Simulation summary

According to GGA-PBEsol, GaAlN2 [P3m1] (-2% biaxial strain in the (0001) plane) has a calculated band gap of 2.66 eV.

According to HSE, Sr2ZrVO6 [P4/mmm] (+4.5% (001) biaxial strain, out-of-plane dimension fixed) (remark: doubtful: the run may have ended in a false, metastable or unconverged electronic or spin state) has a calculated band gap of 0.00 eV.

At the DFT-LDA level, HfZrGe2O8 [I-4] ((001)-plane biaxial strain: -4.5%) shows a calculated band gap of 4.22 eV.

At the r2SCAN+D3(BJ) level, ZnCdTe2 [P-4m2] shows a calculated band gap of 1.45 eV.

At the HSE06@PBE level, SrCaZr2O6 [P4/mmm] shows a calculated band gap of 5.22 eV.

According to GGA-PBE, a sheet of PbO (+0.75% in-plane biaxial strain) has a calculated band gap of 2.40 eV.

At the r²SCAN level, orthorhombic La2Ti2O7 [Cmc21] ((001)-plane biaxial strain: -1.5%) shows a calculated band gap of 3.55 eV. Experiment gives unstrained La2Ti2O7 (P21) an optical gap of 4.0 eV.

According to SCAN, Zr2GeO6 [P-3m1] has a calculated band gap of 2.41 eV.

At the DFT-LDA level, InS [P-6m2] (using the InSe cell parameters) shows a calculated band gap of 0.22 eV. Experimentally, unstrained InS (orthorhombic, Pnnm) has a band gap of 1.9 eV.

According to r²SCAN, NbMnB [Fmmm] has a calculated band gap of 0.00 eV.

According to BLYP, Pd2Si [Fm-3m] has a calculated band gap of 0.00 eV. As measured, Pd2Si (P-62m) has a band gap of 0 eV (a metal, no gap).

According to GGA-PBE, Sc2InGaO6 [R3] (R3 order with 75% unlike pairs) has a calculated band gap of 3.13 eV.

At the GGA-PBE level, Ag2CO3 [C2/m] (at 5 GPa) shows a calculated band gap of 0.24 eV. Measurements on Ag2CO3 (monoclinic, P21/m) at ambient pressure find a band gap of 2.5 eV.

According to PW91, L10 FeNi [P4/mmm] has a calculated band gap of 0.00 eV.

At the PBE+D3(BJ) level, InGaAlAs3 [Cm] shows a calculated band gap of 0.49 eV.

At the LDA+SOC level, NiAs-type NbS shows a calculated band gap of 0.00 eV.